the reaction Ni(PF3)4(g) + 1/2 Si2Cl6(g) + 3/2 H2(g) → NiSi(s) + 4 PF3(g) + 3 HCl(g) by optB88-vdW//rev-vdW-DF2 (remark: this method missed its lab check, putting depositions too far uphill) → Gibbs free energy change at 200 °C for gaseous reactants and products each at 1 bar 0.03 eV, Gibbs free energy change at 300 °C for gaseous reactants and products each at 1 bar -0.60 eV, Gibbs free energy change at 400 °C for gaseous reactants and products each at 1 bar -1.21 eV